First-principles data

formula & symmetry & case & method & remark & result \\
\hline
α-cristobalite SiO$_{2}$(101) with 4.9 Q³ silanols/nm² & - & C atom (in a molecule with no bond to the surface; bonded to 3 H and C; one of 3 alike) of intact adsorbed tBuCOOH, coverage 0.61 per nm² & r2SCAN on r2SCAN+rVV10 geometries & - & Bader charge of C (ground state) 0.09 e; Bader charge of C (with the core hole, counting its charge) -1.09 e; adsorbate's gain of Bader electrons with the core hole (which overstates the charge transfer) 0.05; range of the initial-state C 1s shifts over the like atoms (highest less lowest) 0.10 eV \\
O-precovered Ru(0001) (0.25 ML, hcp sites, 2×2) & - & C atom (bonded to 3 H and Si; C-Si 1.86 Å; one of 2 alike) of intact adsorbed SiMe3(NMe2), coverage 0.99 per nm² & r2SCAN on r2SCAN+rVV10 geometries & the hole is probably overscreened in this small cell & Bader charge of C (with the core hole, counting its charge) -1.39 e; adsorbate's gain of Bader electrons with the core hole (which overstates the charge transfer) 0.32 \\
bare Mo(110) & - & C atom (in C2H2; bonded to H and C, and to 3 Mo of the surface; one of 2 alike) of reacted C2H4 (split into C2H2 (on Mo) and 2 × H (on Mo)), coverage 0.89 per nm² & r2SCAN on r2SCAN+rVV10 geometries & other products may be lower & Bader charge of C (ground state) -0.71 e; Bader charge of C (with the core hole, counting its charge) -1.34 e; adsorbate's gain of Bader electrons with the core hole (which overstates the charge transfer) 0.90 \\
4H-carborundum & P6$_{3}$mc & phosphorus-for-carbon substitution paired with a carbon self-interstitial (P$_{C}$–C$_{i}$), 4H polytype, charge +1, on the C site with 4 Si at 1.89 Å, atom: C with 1 C at 1.48 Å, 2 Si at 1.80 to 1.89 Å and 1 P at 1.87 Å, part of the defect & DFT (r2SCAN) & - & Bader charge of C (ground state) -1.57 e \\
α-Al$_{2}$O$_{3}$ (0001) (hydroxylated, bridging OH: 15.3 nm⁻²) & - & C atom (bonded to 3 H and N; one of 8 alike) of intact adsorbed Zr(NMe2)4, coverage 0.73 per nm² & r2SCAN on r2SCAN+rVV10 geometries & - & Bader charge of C (ground state) 0.34 e; Bader charge of C (with the core hole, counting its charge) -0.77 e; adsorbate's gain of Bader electrons with the core hole (which overstates the charge transfer) 0.09; range of the initial-state C 1s shifts over the like atoms (highest less lowest) 0.56 eV \\